Computed values

At the MACE-MPA-0+D3(BJ) (machine-learned potential) level, Sr<sub>4</sub>NBiO (space group I4mm, No. 107) shows a lowest zone-center optical phonon frequency (negative if imaginary) of -91.96 1/cm. At the HSE12s level, MgYAu<sub>2</sub>Cd<sub>2</sub> (space group P-3m1, No. 164) shows a lowest zone-center optical phonon frequency (negative if imaginary) of 48.45 1/cm. According to r²SCAN, Sr<sub>2</sub>CoO<sub>3</sub> (space group Immm, No. 71) (at the lattice parameters of Ca<sub>2</sub>CoO<sub>3</sub>) has a lowest zone-center optical phonon frequency (negative if imaginary) of -169.8 1/cm. According to GGA-PBEsol, Cd5S2Se3 (space group R3m) (-0.5% biaxial strain in the (0001) plane) has a lowest zone-center optical phonon frequency (negative if imaginary) of 24.55 1/cm. At the HSE level, BaPdCdGa (space group R3m, No. 160) (at the lattice parameters of BaPdInGa) shows a lowest zone-center optical phonon frequency (negative if imaginary) of 56.69 1/cm. At the PET-OMAD-S (machine-learned potential) level, MgSnS3 (space group Pnma) shows a lowest zone-center optical phonon frequency (negative if imaginary) of -93.09 1/cm. At the PET-OMat-S+D3(BJ) (machine-learned potential) level, InGa3P4 (space group P-43m) (on the lattice of InGa3As4) shows a lowest zone-center optical phonon frequency (negative if imaginary) of 82.60 1/cm. At the PET-OMAD-S (machine-learned potential) level, SrSc<sub>3</sub>Zn<sub>2</sub> (space group P4/mmm, No. 123) shows a lowest zone-center optical phonon frequency (negative if imaginary) of 57.78 1/cm. According to r²SCAN+D3(BJ), Mo3SSe4Te (space group Cm) has a lowest zone-center optical phonon frequency (negative if imaginary) of 87.69 1/cm. At the GGA-PBEsol level, BeZn<sub>3</sub>Te<sub>4</sub> (space group R3m, No. 160) shows a lowest zone-center optical phonon frequency (negative if imaginary) of 35.76 1/cm, a mean high-frequency relative permittivity of 8.608, a n<sub>∞</sub> (orientational average) of 2.934 and an optical anisotropy Δn (n<sub>e</sub> − n<sub>o</sub>) of 0.011. At the BLYP level, Sr<sub>2</sub>Sc<sub>2</sub>O<sub>5</sub> (space group P4/mmm, No. 123) shows a lowest zone-center optical phonon frequency (negative if imaginary) of -55.02 1/cm, a mean high-frequency relative permittivity of 4.159, a n<sub>∞</sub> (orientational average) of 2.039 and an optical anisotropy Δn (n<sub>e</sub> − n<sub>o</sub>) of -0.073. At the PET-OMat-S (machine-learned potential) level, Sc<sub>2</sub>Se<sub>3</sub> (space group Immm, No. 71) shows a lowest zone-center optical phonon frequency (negative if imaginary) of 56.62 1/cm. At the HSE level, BaMoSbO<sub>6</sub> (space group P312, No. 149) shows a lowest zone-center optical phonon frequency (negative if imaginary) of 78.99 1/cm. At the vdW-DF-C09 level, In<sub>2</sub>PbBr<sub>6</sub> (space group R3, No. 146) shows a lowest zone-center optical phonon frequency (negative if imaginary) of 28.78 1/cm. At the DFT-LDA level, hexagonal BN (uniaxial strain ∥ [1-100]: +1.5%, transverse dimensions constant) shows a lowest zone-center optical phonon frequency (negative if imaginary) of 30.41 1/cm. According to GGA-PBEsol, HfZrIn (space group P4/nmm, No. 129) (-1.2% (110) biaxial strain) has a lowest zone-center optical phonon frequency (negative if imaginary) of 68.92 1/cm.